| Formula | Symmetry | Case | Theory | Result |
|---|---|---|---|---|
| KLiSn4Cl10 | I422 | at 1.5 GPa | DFT-r2SCAN | length of lattice vector a 7.697 Å; unit cell dimension c 13.52 Å; mass density 3.631 g cm⁻³; mean nearest-neighbour (NN) spacing 2.708 Å; shortest Cl nearest-neighbour distance 2.617 Å; distance from Cl to its farthest first-shell neighbor 3.655 Å |
| Zr2S | P63/mmc | - | DFT-r2SCAN | length of lattice vector a 3.446 Å; unit cell dimension c 11.92 Å; mass density 5.810 g cm⁻³; mean nearest-neighbour (NN) spacing 2.653 Å; shortest S nearest-neighbour distance 2.653 Å; distance from S to its farthest first-shell neighbor 2.653 Å |
| GeIn2S4 | C2/m | - | DFT-r2SCAN | length of lattice vector a 13.72 Å; lattice constant b 3.851 Å; unit cell dimension c 6.509 Å; mass density 4.572 g cm⁻³; mean nearest-neighbour (NN) spacing 2.582 Å; ∠(a, c) of the conventional cell 114.5 ° |
| PdIn5 | P4/mmm | -0.75% uniaxial strain along [110] | DFT-r2SCAN | length of lattice vector a 4.604 Å; unit cell dimension c 7.096 Å; mass density 7.511 g cm⁻³; mean nearest-neighbour (NN) spacing 2.827 Å; shortest In nearest-neighbour distance 2.784 Å; distance from In to its farthest first-shell neighbor 3.272 Å |